Compound	Symmetry	System	Functional	Result
Rb3KTe2O6	P-3m1, #164	-	r²SCAN	volume 22.4 Å3/atom
BaHCl3	P21/m, #11	-	r2SCAN+U, at the ground state's structure	predicted Ce³⁺ 5d level position below the host CBM 2.47 eV
FeSi-type RuSi	P213, #198	temperature: 300	a constant relaxation time in r2SCAN with spin-orbit coupling	undoped Seebeck coefficient at 300 K -112 μV/K
CuAu-type GaInAs2	-	-	the study of doping limits (r2SCAN, against HSE06's band edges)	n-type doping limit below the conduction band minimum -0.91 eV; p-type pinning energy relative to the VBM -0.66 eV; lesser of the p-type doping limit above EV and the n-type doping limit below EC -0.91 eV
Cu3DyS3	R-3, #148	temperature: 300, doping: 20	r²SCAN	p-type Fermi surface complexity factor Nv*K* at 10²⁰ cm⁻³ and 300 K 2.2; peak thermoelectric power factor (PF) for holes at 300 K with a constant relaxation time of 10 fs 7.8 μW/(cm K²); maximum p-type power factor along the best axis at 300 K (τ = 10 fs) 11.4 μW/(cm K²); p-type power factor anisotropy at 300 K (best-axis peak over worst-axis value at the same doping) 1.3
Mn4C(100)	Pm-3m, #221	-	r²SCAN	γ_surf 1.81 J m⁻²
Ru2MgO6	P42/mnm, #136	-	r²SCAN	elongation of the Wulff shape 1.26; flatness of the Wulff polyhedron 1; average surface energy of the equilibrium crystal shape 1.279 J m⁻²; formation energy E_f of 5 nm NPs -1.420 eV atom⁻¹
double perovskite MoNiBa2O6	Fm-3m, #225	-	r²SCAN	volumetric mass density 6.69 g/cm^3; energy above the lowest-energy combination of other phases -24 meV/atom; cohesive energy per atom 5.66 eV atom⁻¹